Crystal & Space group & Case & Functional & Remark & Result \\
\hline
W$_2$IrCu & I4/mmm & - & TPSS & - & density of states within about 0.2 eV of the Fermi energy 1.067 states/eV per atom; average v$_F$ 3.264 10⁵ m/s \\
HfPbS$_3$Te & P3m1 & in the unit cell of HfSnS$_3$Te & rev-vdW-DF2 & - & density of states within about 0.2 eV of the Fermi energy 0.482 states/eV per atom \\
C40 TaSi2 & P6422 & - & revTPSS & - & density of states within about 0.2 eV of the Fermi energy 0.354 states/eV per atom \\
Ag$_2$CoSn & P6$_3$/mmc & in the unit cell of Mg$_2$CoSn & LDA & - & density of states within about 0.2 eV of the Fermi energy 0.911 states/eV per atom; spin polarisation of the electronic states near the Fermi level -49.76 %; largest local spin magnetic moment μ$_{spin}$ 1.028 Bohr magnetons \\
D022 TaNi$_3$ & - & -3.6% equibiaxial strain in (001) & r²SCAN+SOC & - & density of states within about 0.2 eV of the Fermi energy 0.373 states/eV per atom; average v$_F$ 4.511 10⁵ m/s; E$_{strain}$ 40.60 meV/atom; average in-plane normal stress (+ tensile, − compressive) -15.85 GPa \\
Y$_2$LuCrO & P4/mmm & P = 15 GPa & HSE06 & - & density of states within about 0.2 eV of the Fermi energy 0.566 states/eV per atom; spin polarisation of the electronic states near the Fermi level -9.96 %; largest local spin magnetic moment μ$_{spin}$ 4.224 Bohr magnetons \\
TiZrCrMo$_3$ & R3m & - & HSE06 & doubtful: the average over energy may be far from the value at the Fermi level itself, and can even change the other way & density of states within about 0.2 eV of the Fermi energy 0.398 states/eV per atom \\
Pt2NiGa & P4/mmm & +6.75% shear strain between [001] and [100] & PBEsol+SOC & - & density of states within about 0.2 eV of the Fermi energy 0.870 states/eV per atom; largest local spin magnetic moment μ$_{spin}$ 0.019 Bohr magnetons \\
Y3PdAg2 & P4/mmm & - & LDA & - & density of states within about 0.2 eV of the Fermi energy 0.726 states/eV per atom \\
Pt$_2$CoAl$_3$ & P4/mmm & +1.5% [110] uniaxial strain & HISS & - & density of states within about 0.2 eV of the Fermi energy 0.206 states/eV per atom \\
Sr$_3$AlO & Pm$\bar{3}$m & - & LDA & - & density of states within about 0.2 eV of the Fermi energy 1.038 states/eV per atom; Hill-averaged shear modulus G$_H$ 27.59 GPa; E$_{VRH}$ 69.54 GPa; c$_{11}$ 73.53 GPa; c$_{12}$ 35.71 GPa; c$_{44}$ 35.54 GPa \\
RhPtNiAl$_3$ & P3m1 & - & PBEsol & - & density of states within about 0.2 eV of the Fermi energy 0.516 states/eV per atom; c$_{11}$ 301.5 GPa; c$_{12}$ 155.0 GPa; c$_{13}$ 124.6 GPa; c$_{33}$ 329.4 GPa; c$_{44}$ 30.44 GPa \\
TaMo3Au2 & Amm2 & - & HSE06 & - & density of states within about 0.2 eV of the Fermi energy 0.507 states/eV per atom \\
HfSnSe$_2$Te$_2$ & P$\bar{3}$m1 & - & optB88-vdW & - & density of states within about 0.2 eV of the Fermi energy 0.371 states/eV per atom \\
InSn7 & I-42m & - & LDA & - & density of states within about 0.2 eV of the Fermi energy 0.428 states/eV per atom \\
Mn3FeNi2 & P4/mmm & +1.5% biaxial strain in the (110) plane & r²SCAN & - & density of states within about 0.2 eV of the Fermi energy 0.466 states/eV per atom; spin polarisation of the electronic states near the Fermi level -37.19 %; largest local spin magnetic moment μ$_{spin}$ 3.769 Bohr magnetons; E$_{strain}$ 7.989 meV/atom; average in-plane normal stress (+ tensile, − compressive) -0.103 GPa \\
YNi$_2$Zn$_3$ & P6/mmm & - & HSE06 & - & density of states within about 0.2 eV of the Fermi energy 0.483 states/eV per atom \\
W$_3$Si$_4$ & I4/mmm & shear strain of +1.12% between the [110] and [001] directions & r²SCAN & - & density of states within about 0.2 eV of the Fermi energy 0.169 states/eV per atom; E$_{strain}$ 1.226 meV/atom; stress in shear 2.557 GPa \\
YPdAg$_4$ & F$\bar{4}$3m & in the unit cell of CaPdAg$_4$ & r²SCAN+SOC & - & density of states within about 0.2 eV of the Fermi energy 0.637 states/eV per atom \\
ZrTaSnSe$_6$ & P3m1 & - & rVV10 & - & density of states within about 0.2 eV of the Fermi energy 0.323 states/eV per atom \\
Ta$_2$CN & P3m1 & - & PBEsol & - & density of states within about 0.2 eV of the Fermi energy 0.587 states/eV per atom; average v$_F$ 3.474 10⁵ m/s \\
MgTi2Au3 & P4/mmm & - & r²SCAN+D3(BJ) & - & density of states within about 0.2 eV of the Fermi energy 0.631 states/eV per atom; spin polarisation of the electronic states near the Fermi level 21.69 %; largest local spin magnetic moment μ$_{spin}$ 0.833 Bohr magnetons \\
SrCd3Ga & I4mm & - & HSE12 & - & density of states within about 0.2 eV of the Fermi energy 0.365 states/eV per atom \\
Sr$_2$Zn$_3$Al & P$\bar{6}$m2 & - & HISS & - & density of states within about 0.2 eV of the Fermi energy 0.499 states/eV per atom \\
Pd$_4$ZnGaP & P4/mmm & - & HSE06 & doubtful & density of states within about 0.2 eV of the Fermi energy 0.467 states/eV per atom \\
Ti2YS & R3m & on the lattice of Ti2InS & HSEsol & - & density of states within about 0.2 eV of the Fermi energy 0.580 states/eV per atom; average v$_F$ 3.469 10⁵ m/s \\
MgMoCu$_2$ & P4/mmm & - & PBEsol & - & density of states within about 0.2 eV of the Fermi energy 0.471 states/eV per atom; average v$_F$ 5.406 10⁵ m/s; Hill-averaged shear modulus G$_H$ 60.92 GPa; E$_{VRH}$ 158.5 GPa; c$_{11}$ 205.2 GPa; c$_{12}$ 88.40 GPa \\
BaSrMg4 & F-43m & - & mBEEF & - & density of states within about 0.2 eV of the Fermi energy 0.861 states/eV per atom \\
AlYSn2 & I4/mmm & - & HISS & - & density of states within about 0.2 eV of the Fermi energy 0.334 states/eV per atom; average v$_F$ 9.087 10⁵ m/s \\
V$_3$S$_5$Se & P3m1 & in the unit cell of Mo$_3$S$_5$Se & optPBE-vdW & - & density of states within about 0.2 eV of the Fermi energy 0.431 states/eV per atom; spin polarisation of the electronic states near the Fermi level -58.72 %; largest local spin magnetic moment μ$_{spin}$ 0.872 Bohr magnetons \\
YZnSn2 & P4/nmm & +1% biaxial strain in the (001) plane, other dimensions held & TM & - & density of states within about 0.2 eV of the Fermi energy 0.415 states/eV per atom \\
Ti$_5$Ge & Cmmm & - & HSE06 & - & density of states within about 0.2 eV of the Fermi energy 0.542 states/eV per atom \\